formula & space group & functional & calculated band gap by G0W0, before the exciton [eV] \\
\hline
Ti$_2$SnO$_6$ & C2/c, #15 & G0W0@r2SCAN, before the exciton & 4.41 \\